Calculations on the (11-20) surface of GeSiC2 (space group R3m) (4.7 Å film, hydrogen-capped) with BLYP+D3 yield an IP of 4.8 eV.
Calculations on ordered Hf0.5Zr0.5Si2 (space group Amm2) with DFT (PBE) yield an E_form of -0.6 eV per atom.
With DFT (PBEsol), we obtain for BiLi9Sb2 (space group Immm) a mean atomic volume of 18 Å^3/atom.
Calculations on the AgCo3 (100) surface (space group I4/mmm) (film 3.7 angstroms in thickness) with MACE-MPA-0 (machine-learned potential) yield a specific surface energy of 1.4 J m⁻².